DFT results

aqueous-phase reaction of F⁻ with SiH(GeH₃)(OH)-H (SiGe cluster model) that breaks the Si-H bond, associative attack at 1 molar etchant, with 3 more water molecules included explicitly by B3LYP-D4/C-PCM (remark: this method missed its lab check; rough, as its top isn't a saddle) → Gibbs free energy rise ΔG (25 °C, between the two barrier-defining points of ωB97M-V) 104.9 kJ mol⁻¹
product complex of the gas-phase abstraction Ru(acac)2(CO)2 + OH → Ru(CH3C(O)CHC(CH2)O)(acac)(CO)2 + H2O, doublet; acac: acetylacetonate by ωB97M-V//ωB97X-D3(BJ) (remark: not checked against measurements) → relative enthalpy at 298 K (vs. separated reactants) -124.5 kJ mol⁻¹
N dangling bond (backed by three Si) near the interface of Si3N4 on Si(111), 5.2 Å into the amorphous Si3N4 from interface 1, total charge 0, reaction: N-H → bare N + H on a nearby anion by HSE06 + transition-state theory with a kT/h prefactor (remark: one path at one site in one model; not checked against measurements) → order of magnitude, log10(k/s⁻¹), of the forward rate with zero-point vibrational energy correction at 125 °C 4.7, order of magnitude, log10(k/s⁻¹), of the forward rate with zero-point vibrational energy correction at 400 °C 8.3, log10 of the backward rate constant in s⁻¹, including ZPE correction, at 125 °C 8.3, log10 of the backward rate constant in s⁻¹, including ZPE correction, at 400 °C 10.4
In-Zn-O in the amorphous phase (In:Zn at. ratio 5:1), O atom (bonded to 3 In; 1.64 Å from the defect) at interstitial H (charge -1; as a hydroxyl; nearest metals In at 2.6 Å, In at 2.8 Å, In at 2.8 Å, In at 2.8 Å and In at 2.8 Å) by LAK on r²SCAN geometries (remark: such values missed their lab check; a learned potential made the glass; it may ionize in a larger cell; metals trap two of the electrons, and in HSE06 such forms are almost never as stable as charge +1; includes a lasting rearrangement of the glass) → nuclear quadrupole coupling constant C_Q of ¹⁷O 3.17 MHz
an extra Co atom in phosphosilicate glass with one P to eight Si, charge +2, Fermi level at mid-gap, mean over cells' lowest sites by HSE06 on r²SCAN geometries (remark: not checked against measurements; the glass is a bond-switching model) → dissolution energy with respect to a free Co atom -1.87 eV
ordered Mg₀.₅Zn₀.₅O (No. 26), Y_Mg center, atomically ordered alloy, each species in equilibrium with its pure elemental phase by DFT-HSE06 (remark: a hybrid suits this metal reservoir poorly; not checked against measurements) → defect formation energy with EF halfway between the VBM and CBM -2.41 eV, favored charge state for the Fermi level at the gap center 1 e, defect formation energy of the +1 charge state for EF at the valence band edge -4.34 eV
Nb(CH₃)₃Cl₂(ads) → Nb(CH₃)₃Cl(ads) + Cl(ads) on Si-terminated NbSi₂(101̄2), CH₃-precovered at 6.5 nm⁻², surface cell area 1.53 nm² by rev-vdW-DF2 (remark: this method missed its lab check on clean surfaces' barriers; the barrier may be far too high, as the path may not begin at the reactant's lowest pose; the surface itself rearranges; the layer rearranges into a higher form than its reference, and a lower one may exist; may include a further rebuilding of the surface; no saddle was found on the path) → E_max of the proposed path vs. gas-phase reactant 1.23 eV
dangling bond of Si3≡Si• type near the Si(001)/HfO₂ interface, 0.7 Å into the Si from interface 2, the lower (001) face of Si against HfO2, total charge 0, reaction: Si-H + HF → Si-F + H2 by DFT-r2SCAN (remark: one path at one site in one model; not checked against measurements) → forward energy barrier 1.55 eV, Ea,rev 2.31 eV, energy change of the reaction (products minus reactants) -0.77 eV
WOF₄* on Si-terminated tetragonal WSi₂(112) with O* preadsorbed at 12.1 nm⁻², surface cell area 1.24 nm² by r²SCAN+rVV10//rev-vdW-DF2 (remark: the same calculation in rev-vdW-DF2 missed its lab check on clean surfaces; the surface itself rearranges; an adsorbed state may be short-lived; it may split as it lands; may include a further rebuilding of the surface) → adsorption energy, with more negative values meaning stronger binding -1.03 eV, weakening of adsorption relative to the clean surface (positive if weaker) -0.40 eV
an As vacancy near the interface of pseudomorphic Al0.25Ga0.75As on GaAs(001), 7.8 Å into the Al0.25Ga0.75As from interface 2, at a site bonded to 1 Al + 3 Ga by DFT-HSE06 (remark: one site in one model; a metastable level; not converged with the cell's size; this method missed its lab check) → -1/-2 trap level above the GaAs valence band edge 1.15 eV, depth of the (-1/-2) level below the GaAs conduction band minimum 0.10 eV, -1/-2 trap level above the Al₀.₂₅Ga₀.₇₅As valence band edge 1.29 eV, depth of the (-1/-2) level below the Al₀.₂₅Ga₀.₇₅As conduction band minimum 0.28 eV, -2/-3 trap level above the GaAs valence band edge 1.08 eV, depth of the (-2/-3) level below the GaAs conduction band minimum 0.17 eV
beta-silicon nitride, nearest-neighbor Si_N–Ti_Si pair, charge +2, spin 3/2, on the N site with 3 Si at a mean 1.74 Å, about Cs symmetry, nucleus: Si with 3 N at 1.73 to 1.76 Å, 2.56 Å from the atom with the most spin, mean of 2 alike by DFT-HSE06 (remark: the ground state is unsure; the isotropic part lacks core polarization) → smallest-magnitude principal value of the ²⁹Si hyperfine tensor -53.6 MHz, ²⁹Si principal hyperfine coupling constant (intermediate in magnitude) -54.5 MHz, silicon-29 hyperfine interaction along the principal axis of strongest coupling -72.3 MHz
Zr(CH2) adsorbed on Al-terminated D023-ZrAl3(110) by rev-vdW-DF2 → shortest Zr–Al bond length between adsorbate and surface 2.62 Å, shortest bond from adsorbate Zr to surface Zr 3.68 Å, shortest C–Al bond length between adsorbate and surface 2.12 Å, Zr-C bond length of the adsorbed species 2.23 Å, Zr-H bond length of the adsorbed species 2.24 Å, maximum C-H bond length within the adsorbate 1.13 Å
dissociation of adsorbed H₂ into 2 adsorbed H on Ru(101̄5) precovered with 2.4 N,N'-dimethylacetamidinate per nm², 1.69 nm² cell, Me-amd: N,N'-dimethylacetamidinate by RPBE//rev-vdW-DF2 (remark: an adsorbed state may be short-lived; it may split as it lands) → activation energy from the adsorbed reactant 0.69 eV
H at an O vacancy near the interface of SiO₂ with relaxed Si₀.₅Ge₀.₅(001), z = 0.0 Å into amorphous SiO₂, with z = 0 at interface 1 by HISS (remark: one site in one model; the same calculation in HSE06 missed its lab check) → +1/-1 trap level above the Si₀.₅Ge₀.₅ valence band edge 0.60 eV
Al₇BN₈ (No. 8), K_Al center, chemically ordered alloy, 4b site, 4 N neighbors, mean bond length 1.90 Å by DFT-HSE06 (remark: a lower state may be missing; the host's gap may be too narrow) → trap level Et − Ev (1-/2-) 1.96 eV, trap depth Ec − Et (1-/2-) 3.09 eV
α-quartz germanium oxide (No. 152), nearest-neighbor Hf_Ge–P_Ge pair, charge 0, spin 1/2, about C1 symmetry, nucleus: O with 2 Ge at 1.73 to 1.79 Å, 1.79 Å from the atom with the most spin, the higher in isotropic coupling's size of 2 such by DD-PBE0 on HSE06 geometries (remark: this charge is never the stable one) → isotropic hyperfine interaction with the oxygen-17 nucleus -128 MHz, anisotropic part b of the ¹⁷O hyperfine interaction (A∥ = a_iso + 2b) -11.4 MHz, nuclear quadrupole coupling constant of ¹⁷O -7.87 MHz, N↑ − N↓ in the atom's Voronoi cell 0.079 electrons
amorphous HfSiO4, reaction Hf-O + CH3OH → Hf-OCH3 + H-O of one molecule with one Hf-O bond, at one 2 Å bond picked for a low transition state, with the attacked Hf bonded to 6 O, and the leaving O to 1 Si and 1 Hf at an angle of 164° to the bond by transition-state theory on r²SCAN+rVV10 (remark: not checked against measurements; a learned potential made the glass; other bonds change too; includes the molecule's move from another atom, where it may react more easily; no tunnelling or back reaction) → log10 of the pre-exponential factor in s⁻¹ at 25 °C, including the zero-point contribution 14.9, log10 of the pre-exponential factor in s⁻¹ at 400 °C, including the zero-point contribution 13.8, log10 of the pre-exponential factor in s⁻¹ at 900 °C, including the zero-point contribution 13.5
HCl adsorbed on the H-precovered (6.6 nm⁻²), Al/Co-terminated CoAl(110) surface, surface cell area 0.91 nm² by optB88-vdW//rev-vdW-DF2 (remark: the same calculation in rev-vdW-DF2 missed its lab check on clean surfaces) → adsorption energy, with more negative values meaning stronger binding -0.30 eV, weakening of adsorption relative to the clean surface (positive if weaker) -0.02 eV
clean (110) surface of GaAs strained in-plane by −3.0%, neutral Zn atom on Ga's site, 1.27 nm² surface cell by r²SCAN+rVV10 → average length of the bonds to the host lattice formed by zinc in the topmost atomic plane 2.39 Å, mean distance from Zn in the second atomic layer to its bonded host neighbours 2.45 Å, mean distance from Zn in the third atomic layer to its bonded host neighbours 2.40 Å, mean host–Zn bond length, layer 4 2.40 Å, average bond length between a Zn atom in the sixth atomic layer and its host neighbors 2.39 Å
CdTe (cadmium telluride), Ag_Cd center by DD-RSH-CAM (remark: this charge state isn't settled) → nearest-neighbour Ag–Te distance, charge state +1 2.77 Å, off-center distance of the Ag dopant, charge state +1 0.02 Å
polar orthorhombic (Pca21) HfO₂ with Be on 3.12% of the cation sites and compensating vacancies on 1.56% of the O sites, biaxially strained (-2%) (111) film, single Hf₃₁BeO₆₃ SQS, coherent polarization reversal by exchange of the polar and nonpolar spacer layers by r²SCAN+rVV10 (remark: not checked against measurements) → energy barrier for polarization reversal 54.9 meV per formula unit, relative energy of the reversed state (initial state = 0, dopants not redistributed) -3.3 meV per formula unit, ½ΔP on switching, c-axis component 51.7 μC cm⁻², spontaneous polarization in the film thickness direction 31.0 μC cm⁻²
monoclinic zirconium oxide (No. 14), Ru_Zr center, spin-3/2 center with charge +1 and roughly C1 symmetry by PBEsol on HSE06 geometries → spin population summed over all O atoms 1.01 electrons, spin population summed over all Ru atoms 1.91 electrons, spin population summed over all Zr atoms 0.07 electrons
Ti (titanium) (No. 194), free-standing (0001) nanofilm (thickness 0.7 nm), 3-layer slab by RPBE on rescaled r²SCAN geometries (remark: not checked against measurements) → E − E_bulk per atom at 0 K 0.580 eV atom⁻¹, excess energy normalized by the nominal surface area at 0 K 1.83 J/m²
Mo3Si (Pm-3n), Ag on Si's site by DFT-r2SCAN (remark: not checked against measurements) → defect formation energy of dissolved Ag, chemical potentials fixed by bulk Ag and bulk Si 2.81 eV